Calculated properties

| formula | symmetry | functional | result |
|---|---|---|---|
| SrLiK2Br5 | Cmc2_1 | r2SCAN+rVV10 | electron DOS effective mass 0.39 mₑ; N_c at room temperature 6.2e+18 per cm³; energy distance from the lowest conduction band to the next 0.05 eV; m_h* 3.6 mₑ; effective hole mass for density of states calculations 3.8 mₑ; 300 K effective density of valence-band states N_V 1.8e+20 per cm³ |
| Ce2LaLi3S6 | C2/m | r2SCAN meta-GGA | electron DOS effective mass 1.1 mₑ; N_c at room temperature 2.9e+19 per cm³; energy of the next same-spin conduction band above the lowest conduction band 0.15 eV; separation between E_c↑ and E_c↓ 0.13 eV; m_h* 38 mₑ; effective hole mass for density of states calculations 14 mₑ |
| LiKSi2O5 | P2_1 | r2SCAN meta-GGA | electron DOS effective mass 0.51 mₑ; N_c at room temperature 9.1e+18 per cm³; energy distance from the lowest conduction band to the next 2.20 eV; m_h* 18 mₑ; effective hole mass for density of states calculations 21 mₑ; 300 K effective density of valence-band states N_V 2.5e+21 per cm³ |
| Al2S3 | R-3c | r2SCAN meta-GGA | electron DOS effective mass 0.78 mₑ; N_c at room temperature 1.7e+19 per cm³; energy distance from the lowest conduction band to the next 0.47 eV; m_h* 0.92 mₑ; effective hole mass for density of states calculations 2.9 mₑ; 300 K effective density of valence-band states N_V 1.3e+20 per cm³ |
| AlNa2KO3 | Pnma | r2SCAN meta-GGA | electron DOS effective mass 0.43 mₑ; N_c at room temperature 7.1e+18 per cm³; energy distance from the lowest conduction band to the next 1.62 eV; m_h* 5.8 mₑ; effective hole mass for density of states calculations 13 mₑ; 300 K effective density of valence-band states N_V 1.1e+21 per cm³ |
| beta-aluminium trifluoride | - | r2SCAN meta-GGA | electron DOS effective mass 0.59 mₑ; N_c at room temperature 1.1e+19 per cm³; energy distance from the lowest conduction band to the next 2.83 eV; m_h* 5.0 mₑ; effective hole mass for density of states calculations 5.7 mₑ; 300 K effective density of valence-band states N_V 3.4e+20 per cm³ |
| RbK3Zn2Sn2 | Pm | r2SCAN meta-GGA | electron DOS effective mass 1.2 mₑ; N_c at room temperature 3.1e+19 per cm³; energy distance from the lowest conduction band to the next 0.56 eV; m_h* 1.1 mₑ; effective hole mass for density of states calculations 1.2 mₑ; 300 K effective density of valence-band states N_V 3.5e+19 per cm³ |
| LaBaAs2S6 | P2_1/c | r2SCAN+rVV10 | electron DOS effective mass 2.5 mₑ; N_c at room temperature 9.9e+19 per cm³; energy distance from the lowest conduction band to the next 0.00 eV; m_h* 1.2 mₑ; effective hole mass for density of states calculations 1.6 mₑ; 300 K effective density of valence-band states N_V 5.2e+19 per cm³ |